gaseous Mo(NtBu)2(NMe2)2 (name: bis(tert-butylimido)bis(dimethylamido)molybdenum) was studied in ωB97X-D3(BJ), where its net Hirshfeld charge on the Mo atom equals 0.76 e, its Hirshfeld charge on each tert-butylimido ligand equals -0.23 e and its sum of Hirshfeld atomic charges within each NMe2 ligand equals -0.15 e.
Within ωB97X-D3(BJ), gaseous Mo(PhEt)⁺ (doublet, cation of: (ethylbenzene)molybdenum) is found to have a net Hirshfeld charge on the Mo atom of 0.69 e, a Hirshfeld charge on the ethylbenzene ligand of 0.32 e, a Hirshfeld spin on Mo of 0.96 and a Hirshfeld spin population on the ethylbenzene ligand of 0.04.
Within ωB97X-D3(BJ), gaseous MoCpCl (name: chloro(cyclopentadienyl)molybdenum) is found to have a net Hirshfeld charge on the Mo atom of 0.44 e, a Hirshfeld charge on the Cp ligand of -0.15 e, a net Hirshfeld charge on the Cl atom of -0.28 e, a Hirshfeld spin on Mo of 1.74, a sum of Hirshfeld atomic spin populations over the Cp ligand of 0.21 and a Hirshfeld spin on Cl of 0.05.
Within ωB97X-D3(BJ), gaseous Mo(NtBu)2H2⁺ (doublet, cation of: bis(tert-butylimido)dihydridomolybdenum) is found to have a net Hirshfeld charge on the Mo atom of 0.80 e, a Hirshfeld charge on each tert-butylimido ligand of 0.20 e, a net Hirshfeld charge on each monatomic H ligand of the central Mo of -0.10 e, a Hirshfeld spin on Mo of -0.21, a Hirshfeld spin population on each tert-butylimido ligand of 0.61 and a Hirshfeld N_α − N_β for each terminal H on the central Mo of 0.
Within ωB97X-D3(BJ), gaseous MoOCl(NMe2)⁻ (doublet, anion of: chloro(dimethylamido)oxomolybdenum) is found to have a net Hirshfeld charge on the Mo atom of 0.27 e, a net Hirshfeld charge on the O atom of -0.47 e, a net Hirshfeld charge on the Cl atom of -0.41 e, a Hirshfeld partial charge of the N(CH3)2 ligand of -0.39 e, a Hirshfeld spin on Mo of 0.91 and a Hirshfeld spin on O of -0.02.
gaseous Mo(C4H6)⁻ (sextet, anion of: (butadiene)molybdenum) was studied in ωB97X-D3(BJ) (remark: a ground state's spin is unsure), where its net Hirshfeld charge on the Mo atom equals -0.28 e, its Hirshfeld charge on the butadiene ligand equals -0.72 e, its Hirshfeld spin on Mo equals 4.69 and its Hirshfeld spin population on the butadiene ligand equals 0.31.
gaseous MoO(OMe)⁻ (triplet, anion of: methoxooxomolybdenum) was studied in ωB97X-D3(BJ), where its net Hirshfeld charge on the Mo atom equals -0.10 e, its Hirshfeld charge of the monatomic O ligand on the Mo center equals -0.52 e, its total Hirshfeld charge of the OCH₃ ligand equals -0.38 e, its Hirshfeld spin on Mo equals 2.02, its Hirshfeld spin population on the terminal O atom bonded to the central Mo equals -0.04 and its Hirshfeld ρ_spin(OCH₃) equals 0.02.
gaseous MoO2I2 (name: diiododioxomolybdenum) was studied in ωB97X-D3(BJ), where its net Hirshfeld charge on the Mo atom equals 0.75 e, its Hirshfeld charge on each O atom equals -0.30 e and its Hirshfeld charge on each I atom equals -0.08 e.